{"formula": "Ta4CrC5", "sg": "R-3m", "xc": "DFT-PBEsol", "ρ [g/cm3]": 13.23, "nearest-neighbor distance averaged over all atoms [Å]": 2.175, "unit-cell parameter a [Å]": 3.125, "length of lattice vector c [Å]": 37.22, "avg. NN distance at the Cr site (6 neighbors) [Å]": 2.103}
{"formula": "W2MoO9", "sg": "P-3m1", "case": "-1.5% uniaxial strain along [0001]", "xc": "SevenNet-l3i5 (machine-learned potential)", "strain energy Es [meV per atom]": 1.616, "uniaxial stress (tension positive) [GPa]": -2.371}
{"formula": "NbSSe", "case": "sheet, +3% biaxial strain in its plane", "xc": "DFT-PBEsol", "nearest-neighbor distance averaged over all atoms [Å]": 2.522, "out-of-plane distance between the outermost atoms [Å]": 3.153, "shortest center-to-vertex distance in the S coordination polyhedron [Å]": 2.473, "largest S–ligand distance in the first coordination shell [Å]": 2.473}
{"formula": "ordered ZnSe0.5Te0.5", "sg": "R3m", "case": "-1.2% biaxial strain in the (0001) plane", "xc": "DFT-PBEsol", "unit-cell parameter a [Å]": 4.091, "length of lattice vector c [Å]": 81.68, "ρ [g/cm3]": 5.677, "nearest-neighbor distance averaged over all atoms [Å]": 2.491, "shortest center-to-vertex distance in the Te coordination polyhedron [Å]": 2.567, "largest Te–ligand distance in the first coordination shell [Å]": 2.625}